Si(110) surface with all other surface sites capped by H, reaction SiHCl3(g) → SiCl3* + H* (dissociative adsorption) at two top atoms that surface each other across a trough (bare Si and bare Si), 1.25 nm² cell; r2SCAN+rVV10; Si-Si bond length of the newly formed bond in the product: 2.36 Å; H-Si bond length of the newly formed bond in the product: 1.49 Å